1. GaAuK2 (R3m): rev-vdW-DF2 calculated energy band gap 0.00 eV
2. InAgSeS (Cc): r2SCAN+rVV10 ΔH_f -0.53 eV/atom
3. HfRuGe (P-62m): r2SCAN meta-GGA V/N 16.2 Å3/atom
4. ordered Mg0.75Zn0.25S (P-43m): a photodiode's simulation (drift-diffusion, with HSE06's gap and AMSET on r2SCAN's bands) bandwidth × quantum efficiency 0.00 GHz, quantum efficiency η at λ = 355 nm 0.00 %
5. Ba3Na4P4 (Immm): HSE06 hybrid DFT V/N 26.0 Å3/atom
6. PdNiGe (P4/nmm), pair: Ni Pd: PET-OMATPES, in a cluster expansion on structures that the potential relaxed and DFT didn't (remark: or higher) onset temperature of the fully disordered phase (ML-potential cluster expansion) 4000 K
7. Ni3Fe5 (Cmmm): r2SCAN meta-GGA net magnetization 2.06 μ_B/atom [experimental value: Fe0.625Ni0.375 (alloy): saturation moment per atom 1.914 μB (2 K, mean moment, mainly fcc)]
8. Cu3InTe4 (P-4m2), temperature: 300: HSE06 hybrid DFT four-phonon scattering fraction for heat-carrying phonons at room temperature (BTE, HSE06) 19.7 %, MFP below which phonons contribute 50% of κ_lat at room temperature (HSE06, BTE) 25.6 nm
9. In3Se4 (R-3m): r2SCAN+rVV10 ΔH_f -0.65 eV/atom
10. (021)-oriented Ga2NiSc surface (Cmcm), NM calculation: r2SCAN meta-GGA E_vac − E_F 3.93 eV
11. Nb2DyK3O8 (P-3m1): HSE06 hybrid DFT (remark: 4f levels left out) calculated energy band gap 5.94 eV
12. (0001)-oriented DyRbO2 surface (R-3m): r2SCAN meta-GGA surface energy γ 0.62 J/m2